Calculated properties

trigonal Sc2AlN3 [P-3m1] by vdW-DF => calculated band gap 0.5 eV
cubic CsKSe(1 1 0) surface [F-43m], slab thickness = 8.5 Å by DFT-PBEsol => mean distance to the nearest neighbour 3.364 Å, distance between the film's outermost nuclei 6.168 Å, shortest distance between two atoms 3.270 Å